Simulation summary

Q: What does SCAN give for KNbTe2 in P-6m2, #187 (remark: doubtful)?
A: The directionally averaged hole effective mass (harmonic mean) is 0.824 mₑ.

Task: estimate the HSE06 result for Pd3Si in C2/m.
Answer: density of states N(E) averaged over approximately E_F ± 0.4 eV 0.183 states/eV per atom

Task: estimate the PBEsol result for C4NbTi3 in R-3m, #166.
Answer: lowest q = 0 optical phonon frequency ν_opt (minus sign if imaginary) 138.8 cm-1, ρ_ab (phonon-limited, 300 K) 20.78 μΩ·cm, phonon-limited electrical resistivity ρ_c at 300 K 16.79 μΩ·cm, λ_ep 0.421 and electronic mean free path ℓ at 300 K 7.500 nm

Task: estimate the N12 result for AlAs2In2N in P3m1, #156.
Answer: density of states N(E) averaged over approximately E_F ± 0.2 eV 0.102 states/eV per atom

Q: What does HSE06 give for zinc metasilicate (ZnSiO3) in R3c, #161?
A: The computed band-gap energy is 5.8 eV.

Task: estimate the r²SCAN+D3(BJ) result for InGaSSe2 in Cc (-1.5% biaxial strain in the (010) plane).
Answer: computed band-gap energy 1.6 eV

Q: What does MACE-MPA-0 (machine-learned potential) give for Ag2GeHgS2Te2 in C2, #5 (uniaxially strained by -3% along [010])?
A: The atomic volume is 28 A^3/atom.

Q: What does r2SCAN give for L12 CrPd3 (remark: not the ground state)?
A: The density of states N(E) averaged over approximately E_F ± 0.2 eV is 1.368 states/eV per atom, the average v_F is 2.725 10⁵ m/s, the degree of spin polarisation around E_F is 50.98 % and the largest atomic spin magnetic moment is 3.445 Bohr magnetons.